Computed values

Formula & Symmetry & Functional & Shortest distance from Na to another atom [Å] \\
\hline
sodium antimony disulfide (NaSbS2) & C2/m & DFT-r2SCAN & 2.791 \\